According to DFT (PBEsol), Zr2Cu2Si2AsP [P4mm] has a density of states within about 0.4 eV of the Fermi level of 0.207 states/eV per atom.
At the DFT (PBEsol) level, K substituting for Ti in B11 TiAg [P4/nmm] (1 in 16) shows a density of states within about 0.4 eV of the Fermi level of 0.685 states/eV per atom.
At the rMS-RPBEl level, the point defect Ru_V in L12 VCo3 (1 in 8) shows a density of states within about 0.4 eV of the Fermi level of 0.930 states/eV per atom.
At the DFT (PBEsol) level, Pt2Au4GaSn5 [P1] (middle pair) shows a density of states within about 0.4 eV of the Fermi level of 0.393 states/eV per atom and an interaction energy of the pair (negative for attraction) of 0.028 eV.
At the rVV10 level, BaVO3 [R-3m] shows a density of states within about 0.4 eV of the Fermi level of 0.395 states/eV per atom.
According to DFT (r2SCAN), the point defect Va_Ir[0] (site 2 of 4) in V2FeIr9 [P4/mmm] (48-atom cell) (remark: not the ground state) has a density of states within about 0.4 eV of the Fermi level of 0.691 states/eV per atom, a spin polarisation near the Fermi level of 10.66 % and a largest spin moment on one atom of 3.332 μB.
According to DFT-LDA, Ta3NbC4 [Pm-3m] has a density of states within about 0.4 eV of the Fermi level of 0.326 states/eV per atom.
At the DFT-LDA level, the point defect Vac_Nb[0] in Nb2W3Mo2 [R-3m] (28-atom cell) shows a density of states within about 0.4 eV of the Fermi level of 0.589 states/eV per atom.